| Crystal | Space group | System | Method | Remark | Energy of substitution [eV] |
|---|---|---|---|---|---|
| Hf2TiV2S10 | P-3m1 | iron-for-vanadium substitution, 1-in-6 replacement | HSE | doubtful: it includes the strain energy of another functional's geometry | 2.6 |
| Ba5La3S8 | R-3m | Se substituting for S (next to 4 Ba and 2 La), 1 in 16 | r2SCAN+D3(BJ)-ATM | - | 0.4 |